Formula	Case	Functional	Remark	Result
gas-phase dissociation AsCl2(OEt)⁻ → AsCl2 + OEt⁻	-	ωB97M-V//ωB97X-D3(BJ)	not checked against measurements	ΔE of dissociation at 0 K 2.92 eV
amorphous In-Ga-Zn oxide (In:Ga:Zn = 1:1:4)	Zn atom (bonded to 3 O and 1 H; to 4 O without the defect; 2.02 Å from the defect) at an O vacancy holding one H (charge +1; as H on metal; the missing O was bonded to 4 Zn; nearest metals Zn at 2.0 Å, Zn at 2.0 Å, Zn at 2.0 Å, Zn at 3.0 Å and Zn at 3.4 Å)	DFT-r2SCAN	not checked against measurements; a learned potential made the glass; without the cell's charged background, about 0.2 eV higher per unit of positive charge; with the core hole its sign may differ	Zn 1s binding energy shift without final-state effects, relative to the Zn average in the defect-free film 0.95 eV; Zn 1s binding energy shift without final-state effects, relative to the same atom in the absence of the defect 0.75 eV
AlCl3 adsorbed on hydroxylated α-Al2O3(0001), with 15.3 bridging OH per nm²	coverage 0.73 per nm², intact	r2SCAN+rVV10	-	closest bonding distance of adsorbate Al to surface O 1.82 Å; d_min(H···Cl) for O-H···Cl hydrogen bonds donated by the surface 2.19 Å; largest change in Al-Cl bond length on adsorption 0.087 Å
rutile TiO2	(110) film strained 50% of the way to the lattice of RhO2, space group Ima2, the ideal rutile cell's axes a ≤ b	r2SCAN+rVV10	not checked against measurements	a 4.541 Å; lattice constant b 4.541 Å; c 3.018 Å; volume per formula unit 31.12 Å3; max. cell-angle deviation from 90° 0.3 °